Computed values

Calculations on Ba<sub>2</sub>MnO<sub>2</sub>Sb<sub>2</sub>Zn<sub>2</sub> (space group I4/mmm) with r2SCAN+rVV10 yield a mean atomic volume of 21 Å³ per atom.
With Hartree-Fock, we obtain for ThTeF2 (space group Pmmn) (-1.6% uniaxial strain along [001]) a mean atomic volume of 20 Å³ per atom.
Calculations on InAlO3 (space group Cmc21) with r2SCAN+D3(BJ) yield a mean atomic volume of 12 Å³ per atom.
With HISS+SOC, we obtain for YCuSn (space group P4/nmm) a mean atomic volume of 22 Å³ per atom.
Calculations on AuFRb<sub>2</sub> (space group R-3m) with TPSS yield a mean atomic volume of 32 Å³ per atom.
With r2SCAN+SOC, we obtain for YAgTeSe (space group Cmm2) a mean atomic volume of 27 Å³ per atom.
Calculations on La<sub>2</sub>NO<sub>3</sub>Pd<sub>2</sub> (space group Fmmm) with r2SCAN+rVV10 yield a mean atomic volume of 14 Å³ per atom.
With DFT-LDA, we obtain for AgMg<sub>2</sub>Ni (space group Fm-3m) a mean atomic volume of 15 Å³ per atom.
Calculations on Au<sub>2</sub>V<sub>5</sub>Zr (space group P-4m2) with r2SCAN+D3(BJ) yield a mean atomic volume of 15 Å³ per atom.
Calculations on La2Pd2GeAs (space group P-6m2) (at 1 GPa) with rev-vdW-DF2 yield a mean atomic volume of 23 Å³ per atom.
Calculations on AsBIn<sub>3</sub>Sb<sub>3</sub> (space group Pm) with DFT-LDA yield a mean atomic volume of 28 Å³ per atom.
With DFT-LDA, we obtain for ScCdNi4 (space group F-43m) (+2% uniaxial strain along [001]) a mean atomic volume of 13 Å³ per atom.
With GAM, we obtain for AsBa<sub>2</sub>F<sub>2</sub>SbZn<sub>2</sub> (space group P4mm) (-0.5% uniaxial strain parallel to [100]) a mean atomic volume of 24 Å³ per atom.
Calculations on Cs2RbIrO6 (space group Fm-3m) with MACE-MPA-0+D3(BJ) (machine-learned potential) yield a mean atomic volume of 20 Å³ per atom.
Calculations on Au<sub>2</sub>ClCs<sub>3</sub>HRb (space group Pm) with r2SCAN meta-GGA yield a mean atomic volume of 42 Å³ per atom.
With PET-OMat-S (machine-learned potential), we obtain for PdRh<sub>3</sub>Y<sub>4</sub> (space group P4/mmm) a mean atomic volume of 21 Å³ per atom.